First-principles data

| crystal | system | functional | remark | density of states at the Fermi level in cation plane 1 [per eV per cation] | density of states at the Fermi level in cation plane 2 [per eV per cation] | density of states at the Fermi level in cation plane 3 [per eV per cation] | density of states at the Fermi level in cation plane 4 [per eV per cation] | density of states at the Fermi level in cation plane 5 [per eV per cation] | density of states at the Fermi level in cation plane 6 [per eV per cation] |
|---|---|---|---|---|---|---|---|---|---|
| short-circuited TiN(111)/Hf$_{0.5}$Zr$_{0.5}$O$_{2}$(001)/TiN(111) capacitor with a polar Pca2_1 film and Ti-terminated electrodes | 8 cation planes thick, ordered alloy, rock-salt TiN strained to fit the film, single domain, polarization counted from cubic fluorite, with Al in place of all the outermost cations and 1/2 O removed for each outermost cation at its top interface, polarized toward the top interface, planes counted from the interface that the polarization points away from | r2SCAN+rVV10 | not checked against measurements; an interface reacted | 0.23 | 0.013 | 0.0018 | 0.00020 | 0.00034 | 0.0030 |